First-principles data

gaseous Ru(dmpd)2, name: bis(2,4-dimethylpentadienyl)ruthenium / binary-encounter-Bethe (BEB) theory on Hartree-Fock orbitals with an ωB97M-V threshold (remark: not checked against measurements) / total ionization cross section at an incident electron energy of 8 eV: 0.165 Å²
gaseous Rh(acac)(C2H4)2, name: (acetylacetonato)bis(ethylene)rhodium / binary-encounter-Bethe (BEB) theory on Hartree-Fock orbitals with an ωB97M-V threshold (remark: not checked against measurements) / total ionization cross section at an incident electron energy of 8 eV: 0.0929 Å²